First-principles data

We ran TM on zirconium ditelluride (ZrTe2) in C2/m and found that its electronic density of states near the Fermi level (within about 0.2 eV) is 0.320 states/eV per atom.
When the (100) surface plane of HfMoN2 in Pnma (8.1 Å slab) is calculated with HSE, the electronic density of states near the Fermi level (within about 0.2 eV) is 0.278 states/eV per atom.
We ran r²SCAN on the (11-20) surface plane of Ni3Fe in R-3m (7.4 Å slab) and found that its net magnetic moment μ is 1.30 Bohr magnetons per atom.
When neutral interstitial Mn in Na2CdMnCl6 in R3 (30 atoms/cell) is calculated with LDA, the net spin magnetisation per cell is 20 Bohr magnetons and the largest atomic spin magnetic moment is 4.274 Bohr magnetons.